DFT results

Within a photodiode's simulation (drift-diffusion, with HSE06's gap and AMSET on r2SCAN's bands), spinel CdIn2O4 (No. 227) is found to have a photodiode bandwidth of 11.61 GHz, a bandwidth-efficiency product of 11.61 GHz, a saturation current density of 594.2 A/cm² and a quantum efficiency at 355 nm of 100 %.
Ca5PN5 (No. 57) (wavelength: 280, thickness: 2000, diameter: 50, bias: 3, gap: HSE06, bands: semilocal) was studied in a photodiode's simulation (drift-diffusion, with HSE06's gap and AMSET on r2SCAN's bands), where its photodiode bandwidth equals 1.71 GHz, its quantum efficiency at 280 nm equals 100 %, its bandwidth-efficiency product equals 1.71 GHz and its saturation current density equals 233.7 A/cm².
SrYCuS3 (Pnma) (wavelength: 220, thickness: 2000, diameter: 50, bias: 3, gap: HSE06, bands: semilocal) was studied in a photodiode's simulation (drift-diffusion, with HSE06's gap and AMSET on r2SCAN's bands), where its photodiode bandwidth equals 1.29 GHz, its quantum efficiency at 220 nm equals 100 %, its bandwidth-efficiency product equals 1.29 GHz and its saturation current density equals 80.2 A/cm².
Within a photodiode's simulation (drift-diffusion, with HSE06's gap and AMSET on r2SCAN's bands), Sn2WO5 (tin tungsten oxide) (No. 14) is found to have a photodiode bandwidth of 0.24 GHz, a bandwidth-efficiency product of 0.24 GHz, a saturation current density of 29.7 A/cm² and a quantum efficiency at 248 nm of 100 %.
AgBiOTe (No. 129) was studied in a photodiode's simulation (drift-diffusion, with HSE06's gap and AMSET on r2SCAN's bands), where its photodiode bandwidth equals 2.032 GHz, its bandwidth-efficiency product equals 2.03 GHz, its saturation current density equals 3022.0 A/cm² and its quantum efficiency at 266 nm equals 100 %.
irarsite (IrAsS) (No. 198) (wavelength: 405, thickness: 2000, diameter: 20, bias: 3, gap: HSE06, bands: semilocal) was studied in a photodiode's simulation (drift-diffusion, with HSE06's gap and AMSET on r2SCAN's bands), where its photodiode bandwidth equals 7.29 GHz, its quantum efficiency at 405 nm equals 100 %, its bandwidth-efficiency product equals 7.29 GHz and its saturation current density equals 696.0 A/cm².
Mg2HgTe3 (magnesium mercury telluride) (No. 9) was studied in a photodiode's simulation (drift-diffusion, with HSE06's gap and carriers and r2SCAN's spectrum) (remark: for evenly absorbed light, since the calculation absorbs none), where its photodiode bandwidth equals 7.95 GHz and its saturation current density equals 2531.5 A/cm².
PbS3 (lead sulfide) (No. 11) was studied in a photodiode's simulation (drift-diffusion, with HSE06's gap and AMSET on r2SCAN's bands), where its photodiode bandwidth equals 0.75 GHz, its bandwidth-efficiency product equals 0.75 GHz, its saturation current density equals 152.2 A/cm² and its quantum efficiency at 780 nm equals 100 %.
K2Cd3Te4 (potassium cadmium telluride) (No. 62) was studied in a photodiode's simulation (drift-diffusion, with HSE06's gap and AMSET on r2SCAN's bands) (remark: for evenly absorbed light, since the calculation absorbs none), where its photodiode bandwidth equals 0.46 GHz and its saturation current density equals 80.7 A/cm².
chalcopyrite MgSiAs2 (I-42d) was studied in a photodiode's simulation (drift-diffusion, with HSE06's gap and carriers and r2SCAN's spectrum) (remark: for evenly absorbed light, since the calculation absorbs none), where its photodiode bandwidth equals 53.52 GHz and its saturation current density equals 21096.7 A/cm².
Within a photodiode's simulation (drift-diffusion, with HSE06's gap and AMSET on r2SCAN's bands), double perovskite Ba2InSbO6 is found to have a photodiode bandwidth of 6.29 GHz, a bandwidth-efficiency product of 6.29 GHz, a saturation current density of 556.3 A/cm² and a quantum efficiency at 248 nm of 100 %.
Within a photodiode's simulation (drift-diffusion, with HSE06's gap and AMSET on r2SCAN's bands), MgZnS2 (magnesium zinc sulfide) (No. 115) (remark: for evenly absorbed light, since the calculation absorbs none) is found to have a photodiode bandwidth of 1.92 GHz and a saturation current density of 284.5 A/cm².
Within a photodiode's simulation (drift-diffusion, with G0W0's gap and AMSET on r2SCAN's bands), ScGaO3 (P63cm) (wavelength: 193, thickness: 2000, diameter: 50, bias: 3, gap: G0W0, bands: semilocal) is found to have a photodiode bandwidth of 9.18 GHz, a quantum efficiency at 193 nm of 100 %, a bandwidth-efficiency product of 9.18 GHz and a saturation current density of 1013.5 A/cm².
Within a photodiode's simulation (drift-diffusion, with HSE06's gap and AMSET on r2SCAN's bands), Bi2S3 (bismuth sulfide) (No. 62) is found to have a photodiode bandwidth of 1.25 GHz, a bandwidth-efficiency product of 1.25 GHz, a saturation current density of 432.3 A/cm² and a quantum efficiency at 670 nm of 100 %.
Within a photodiode's simulation (drift-diffusion from r2SCAN+rVV10 and HSE06, with an input set by hand), Ag2ZnSnTe4 (I-4) (wavelength: 840, thickness: 500, diameter: 5, bias: 0, gap: HSE06, bands: semilocal, electron mobility: 2000, hole mobility: 100) (remark: with an input set by hand) is found to have a photodiode bandwidth of 53.33 GHz, a quantum efficiency at 840 nm of 97 %, a bandwidth-efficiency product of 51.94 GHz and a saturation current density of 4567.5 A/cm².
Within a photodiode's simulation (drift-diffusion, with HSE06's gap and carriers and r2SCAN+rVV10's spectrum), InSb3Se6 (No. 160) is found to have a photodiode bandwidth of 7.87 GHz, a bandwidth-efficiency product of 7.87 GHz, a saturation current density of 1781.7 A/cm² and a quantum efficiency at 980 nm of 100 %.